Ge4SeS3 (P-1), Sc on Ge's site, an ordered alloy, on the 2i site with 3 S neighbours at a mean 2.44 Å
functional: DD-RSH-CAM
shortest Sc–S separation, defect charge +1: 2.50 angstrom
Δr(Sc) from the lattice site, q = +1: 0.38 angstrom
shortest Sc–S separation, defect charge 0: 2.52 angstrom
Δr(Sc) from the lattice site, q = 0: 0.47 angstrom

F-covered α-cristobalite SiO<sub>2</sub>(101) (F coverage = 4.9 nm⁻²), surface Si atom (bonded to 3 O and F, and to N of the adsorbate; 1.5 Å below the adsorbate-free surface's top heavy atom) beside intact adsorbed Zr(NMe2)4, at a coverage of 0.61/nm²
functional: r2SCAN on r2SCAN+rVV10 geometries
remark: at best metastable, as a reacted form is lower
Bader charge on Si in the ground state: 3.21 e
final-state Bader charge of Si, including the core-hole charge: 3.31 e